compound	space group	case	method	remark	result
Cs3Ag2YF9	P-3m1	-	HSE06	-	calculated energy band gap 0.33 eV
AuRu2Nb	P4/mmm	197Au Mössbauer spectrum	r²SCAN	-	ΔEQ(Au) -0.03 mm/s
AlRh5Mg2B2	P4/mbm	-	r2SCAN+SOC	The undoped crystal's own electrons and holes change the coefficient by 10 μV/K or more up to 10²¹ per cm³ at 300 K, up to 10²¹ at 600 K and up to 10²¹ at 900 K, and the second set's often at heavier doping and lower temperature too. Those values hang on the overlap, and on giving electrons and holes the same relaxation time. r2SCAN can close a real gap	a-axis Seebeck coefficient αa (undoped, T = 300 K) 5 uV/K; a-axis Seebeck coefficient αa (undoped, T = 600 K) 9 uV/K
BaPbHgCl6	P-31c	-	r2SCAN+rVV10	-	main component Vzz of the EFG tensor at Hg -0.39 ×10²¹ V/m²; Hg quadrupolar asymmetry parameter ηQ 0.00; absolute value of the nuclear quadrupole coupling constant of mercury 3.67 MHz; maximum mercury nuclear quadrupole resonance (NQR) frequency 1.84 MHz
Be4Te3Se	P-4m2	-	r2SCAN+SOC	-	Seebeck coefficient α at 900 K without doping -142 uV/K
IrCu2Li2O6	C2/m	-	r²SCAN	-	TN 244 K; θCW -43 K
MnCu3Li4O8	R-3m	-	HSE06	-	max. abs. magnetic moment per Mn atom (within atomic spheres) 2.82 μ_B; max. abs. magnetic moment per Cu atom (within atomic spheres) 1.05 μ_B; max. abs. magnetic moment per O atom (within atomic spheres) 0.38 μ_B
VPdS2	R-3m	-	r2SCAN+SOC	-	orbital magnetic moment of palladium with spins along [0.50 1 −0.32] 0.003 μ_B; orbital magnetic moment of vanadium with spins along [0.50 1 −0.32] -0.017 μ_B